Computed values

| formula | case | method | remark | result |
|---|---|---|---|---|
| amorphous HfO₂ surface with an OH density of 6.7 nm⁻² | reaction O-H* + MoCl5 → O-MoCl4* + HCl at a full inhibitor layer of (dimethylamino)trimethylsilane (bound by SiMe3(NMe2) + H* → SiC3H9* + C2H7N; 2.5 per nm²), less one molecule per cell,, 1.19 nm² cell, gas at 10 Pa | transition-state theory on rev-vdW-DF2//r2SCAN+rVV10 | not checked against measurements; from a constrained structure, not a true saddle; one patch of a glass that a learned potential made; the true top may be higher; with estimated vibrations | log10 of the net rate per site in s⁻¹, ignoring competing reactions (250 °C) -4.1; log10 of the net rate per site in s⁻¹, ignoring competing reactions (400 °C) -2.1; log10 of the net rate per site in s⁻¹, ignoring competing reactions (550 °C) -2.1 |
| amorphous WO₃ slab with a surface OH density of 4.1 per nm², modeling the native oxide on tungsten | reaction pyridine → C5H4N* + H* (by C-H scission), 1.46 nm² cell, gas at 10 Pa | transition-state theory on optB88-vdW//r2SCAN+rVV10 | r2SCAN+rVV10 missed its lab check on sticking probabilities; a lower path may exist; one patch of a glass that a learned potential made; the product can fall back, so it assumes a further step that takes 1 s; with estimated vibrations | log10 of the net rate per site in s⁻¹, ignoring competing reactions (150 °C) -19.2; log10 of the net rate per site in s⁻¹, ignoring competing reactions (250 °C) -17.2; log10 of the net rate per site in s⁻¹, ignoring competing reactions (350 °C) -16.4; log10 of the net rate per site in s⁻¹, ignoring competing reactions (450 °C) -15.9 |